Simulation summary

With BEEF-vdW, we obtain for LiAgPbF6 (P312) a formation energy of -2.04 eV/atom.